DFT results

SiH2(NEt2)2 adsorbed on bare hexagonal La2O3(0001), coverage 0.62 per nm², intact by r²SCAN+rVV10 -> shortest bond length between an N atom of the adsorbate and an La atom of the surface 2.90 Å, shortest bond length between an Si atom of the adsorbate and an O atom of the surface 1.69 Å, largest Δr(Si–H) upon adsorption 0.108 Å, largest Δr(Si–N) upon adsorption 0.080 Å, largest Δr(C–N) upon adsorption 0.016 Å